{"formula": "a-InGaZnO4 at a low density of 4.75 g/cm³", "case": "Zn atom (bonded to 4 O at 1.94 to 2.11 Å), pristine, quenched model 6", "xc": "r2SCAN with semicore states", "remark": "such values missed their lab check; a learned potential made the glass; the sign means little, as η is near 1", "⁶⁷Zn quadrupolar coupling constant C_Q [MHz]": 22.7}